Simulation summary

## Pt2Pb3 in P-3m1
vdW-DF2 results
mean density of states in a window of roughly ±0.2 eV centred on E_F: 0.575 states/eV per atom
elastic stiffness coefficient c11: 53.30 GPa
elastic stiffness coefficient c12: 41.94 GPa
elastic stiffness coefficient c13: 45.15 GPa
elastic stiffness coefficient c33: 38.44 GPa
elastic stiffness coefficient c44: 14.06 GPa

## Pd6Cu in C2/m
EAM (force field) results
cell volume per atom: 14 Å³ per atom

## PdHgIn4 in P4/mmm, on the lattice of PdZnIn4
DFT-PBEsol results
⟨d_NN⟩: 2.738 angstrom
mean distance d_avg of the 8 nearest atoms from the Hg site: 2.842 angstrom

## orthorhombic Ga5AlP2As4 in Pmm2, no. 25
DFT (r2SCAN) results
CBM effective mass: 0.10 mₑ

## MoCo5 in Cmmm, on the lattice of FeCo5
DFT (r2SCAN) results
mean density of states in a window of roughly ±0.2 eV centred on E_F: 0.899 states/eV per atom
spin polarization P close to the Fermi level: -34.52 %
G_Hill: 119.3 GPa
Hill-averaged Young's modulus: 309.0 GPa
largest atomic spin magnetic moment: 1.702 Bohr magnetons
isotropic Poisson ratio (VRH): 0.295

## Y3MnAl3Pb2 in P-62m
DFT (r2SCAN) results
net spin moment: 0.3 Bohr magnetons per atom

## HfSn2S2Se4 in Cm
PET-OMat-S+D3(BJ) (machine-learned potential) results
remark: without LO-TO splitting
top zone-centre optical mode: 296 cm^-1

## tetragonal OCl2 in I4_1/amd, no. 141
GLLB-SC results
remark: doubtful
harmonic average of the effective mass of holes over crystal directions: 5.291 mₑ

## monoclinic NaTaI6 in C2/m, no. 12
DFT (LDA) results
theoretical energy gap: 0.9 eV

## monoclinic Ag4Fe2Sn2Se7S in Pm, no. 6
PBEsol+DMFT results
maximum dynamically screened moment of a d shell in the paramagnetic state: 3.320 Bohr magnetons
max. d-shell μ_inst: 3.394 Bohr magnetons

## hexagonal PdNi5 in P-62m, no. 189
DFT (r2SCAN) results
remark: without LO-TO splitting
top zone-centre optical mode: 270 cm^-1

## Rh5Mn in P-3m1
SevenNet-l3i5 (machine-learned potential) results
ΔH_f: 0.0 eV atom⁻¹

## orthorhombic Mg2PtO4 in Cmmm, no. 65
hybrid DFT (HSE06) results
theoretical direct band gap: 3.672 eV

## monoclinic RbAuTeSe2 in C2/c, no. 15
DFT-PBEsol results
CBM effective mass: 0.27 mₑ

## CoPdInSb in Pmn21
DFT (LDA) results
mean density of states in a window of roughly ±0.2 eV centred on E_F: 0.520 states/eV per atom

## Hf2Zr2Pt3Au in Pmm2
PET-MAD-S 1.6 (machine-learned potential) results
ΔE vs. I4mm order: -14.96 meV per atom

## hexagonal La2PtAs2 in P6_3/mmc, no. 194, ε_biax = -1.5% in the (0001) plane
N12 results
cell volume per atom: 24 Å³ per atom

## NaSnF2Cl in P21/m
DFT-PBEsol results
CBM effective mass: 0.78 mₑ

## tetragonal Mn8Sn in I4/mmm, no. 139, +2% [001] uniaxial strain, lateral dimensions fixed
DFT (r2SCAN) results
mean density of states in a window of roughly ±0.2 eV centred on E_F: 1.045 states/eV per atom
E(ε) − E(0): 5.008 meV per atom
uniaxial stress σ (positive in tension): 6.627 GPa

## tetragonal BeCu2SiTe4 in I-42m, no. 121
MACE-MPA-0 (machine-learned potential) results
bulk modulus B: 55 GPa

## orthorhombic CoPtNiSi3 in Pmm2, no. 25
DFT (r2SCAN) results
theoretical energy gap: 0.0 eV

## tetragonal WSiSe in P4/nmm, no. 129
r2SCAN+rVV10 results
ΔH_f: -0.1 eV atom⁻¹

## tetragonal AuAlO2 in I-42d, no. 122
DFT-PBEsol results
ΔH_f: -1.6 eV atom⁻¹

## HgGeSe in Pmn21
DFT (r2SCAN) results
remark: doubtful: it relaxed to a cell whose proportions differ from the given one's by over 8%
harmonic average of the effective mass of holes over crystal directions: 0.542 mₑ